Q: What does r2SCAN meta-GGA give for ZnAlY$_{6}$Mg$_{4}$ (No. 13) (superlattice with 2/2 periodicity)?
A: The density of states within about 0.4 eV of the Fermi energy is 0.830 states/eV per atom.

Q: What does r2SCAN meta-GGA give for Cu$_{3}$Pd (No. 139)?
A: The density of states within about 0.4 eV of the Fermi energy is 0.310 states/eV per atom.

Task: estimate the vdW-DF result for HfCaSb$_{2}$ (No. 166).
Answer: density of states within about 0.4 eV of the Fermi energy 0.236 states/eV per atom

Q: What does DFT (PBEsol) give for marcasite-type ruthenium dinitride?
A: The density of states within about 0.4 eV of the Fermi energy is 0.482 states/eV per atom.

Task: estimate the r2SCAN meta-GGA result for Pt$_{6}$PdCoGe$_{4}$ (No. 6).
Answer: density of states within about 0.4 eV of the Fermi energy 0.322 states/eV per atom

Task: estimate the DFT-LDA result for anti-CdI2-type dititanium oxide.
Answer: density of states within about 0.4 eV of the Fermi energy 0.440 states/eV per atom

Task: estimate the rVV10 result for MoNbB$_{4}$ (No. 191) (superlattice with 1/1 periodicity).
Answer: density of states within about 0.4 eV of the Fermi energy 0.406 states/eV per atom

Q: What does r2SCAN meta-GGA give for Ga$_{2}$ZnCuZr$_{4}$ (No. 166)?
A: The density of states within about 0.4 eV of the Fermi energy is 0.626 states/eV per atom.

Task: estimate the SOGGA result for Ir$_{2}$VTa (No. 123) (superlattice with 1/1 periodicity).
Answer: density of states within about 0.4 eV of the Fermi energy 0.826 states/eV per atom

Q: What does DFT-LDA give for SnAg$_{2}$AsP (No. 13) (superlattice with 2/2 periodicity) (remark: doubtful: the k-mesh, or the interpolation on it, may be too coarse)?
A: The density of states within about 0.4 eV of the Fermi energy is 0.399 states/eV per atom.

Task: estimate the HSE12 result for AlPtY$_{2}$ (No. 38).
Answer: density of states within about 0.4 eV of the Fermi energy 0.640 states/eV per atom

Q: What does GAM give for CrHfC2 (I41/amd)?
A: The density of states within about 0.4 eV of the Fermi energy is 0.555 states/eV per atom, the spin polarization around the Fermi energy is 69.39 % and the maximum atom-resolved spin moment is 2.121 μ_B.

Q: What does M11-L give for ZnAg$_{2}$BaGe (No. 44)?
A: The density of states within about 0.4 eV of the Fermi energy is 0.372 states/eV per atom.

Task: estimate the DFT (PBEsol) result for Ni$_{2}$PdCo (No. 166).
Answer: density of states within about 0.4 eV of the Fermi energy 1.231 states/eV per atom, spin polarization around the Fermi energy -60.92 % and maximum atom-resolved spin moment 1.785 μ_B

Task: estimate the DFT (PBEsol) result for CrMnTi$_{4}$ (No. 65) (superlattice with 1/1 periodicity).
Answer: density of states within about 0.4 eV of the Fermi energy 1.524 states/eV per atom

Q: What does DFT (PBEsol) give for ordered Al$_{0.5}$In$_{0.5}$Se (No. 47) (superlattice with 3/3 periodicity)?
A: The density of states within about 0.4 eV of the Fermi energy is 0.298 states/eV per atom.